Computed values

Compound, Theory, Remark, Terrace hopping rate per path at 25 °C [s⁻¹], Terrace hopping rate per path at 100 °C [s⁻¹], Terrace hopping rate per path at 250 °C [s⁻¹], Terrace hopping rate per path at 400 °C [s⁻¹]
lone Ti adatom at a step of Ir(100) whose edge runs along a close-packed row, transition-state theory on PBEsol with r2SCAN+rVV10's prefactor, the same calculation in r2SCAN+rVV10 missed its lab check on barriers, 0.00018, 0.33, 1800, 210000